{"formula": "NiF2(110) slab", "case": "reaction NiH* + F* → Ni vacancy + NiHF(g) at a top Ni atom (originally bonded to 5 F), surface area of 1.20 nm² per cell", "xc": "RPBE//r2SCAN+rVV10", "remark": "not checked against measurements; a structure isn't fully relaxed", "desorption energy of the etching product [eV]": 3.25}
{"formula": "interstitial O in amorphous Ga-Zn oxide (Ga:Zn = 2:1)", "case": "at a site where it rests at charge 0 as a peroxide ion, with O bonded to Ga at 1.90 Å, and O bonded to Zn at 2.05 Å, Zn at 2.08 Å, Ga at 2.19 Å, Fermi level at the conduction band minimum, against ½O2", "xc": "HSE06 hybrid DFT", "remark": "a learned potential made the glass; not checked against measurements, and a related check on crystals missed; one site in one model", "energy required to form the defect in charge state 0 [eV]": 0.86}
{"formula": "polar Pca2₁ phase of Hf0.5Zr0.5O2 with 6.25 cat.% Ba and 12.5 cat.% Nb", "case": "zero pressure, one Hf13Zr13Nb4Ba2O64 SQS", "xc": "DFT-LDA", "remark": "not checked against measurements", "lattice constant a [Å]": 5.230, "unit-cell dimension along the b axis [Å]": 5.034, "unit-cell dimension along the c axis [Å]": 5.035}
{"formula": "phosphorus occupying one selenium site in a single layer of 2H-WSe2 in vacuum with both in-plane lattice constants reduced by 2%", "xc": "r2SCAN+rVV10 + SOC", "remark": "depends on the cell's size; a carrier spreads over the cell; such values missed their lab check", "(0/-1) defect level above the top of the valence band [eV]": 0.41, "(0/-1) defect level below the bottom of the conduction band [eV]": 1.02, "(0/-1) charge transition level relative to the vacuum level [eV]": -4.62}